Simulation summary

Task: estimate the DFT-PBEsol result for BiNiO3 (bismuth nickelate) (R3c).
Answer: a 5.424 Å, cell length c 13.07 Å, density 9.444 g/cc and mean nearest-neighbour distance 2.020 Å

Q: What does PET-MAD-S 1.6 (machine-learned potential) give for CdZn5STe5 (P3m1) (remark: without LO-TO splitting)?
A: The highest optical phonon frequency at Γ is 303 cm^-1.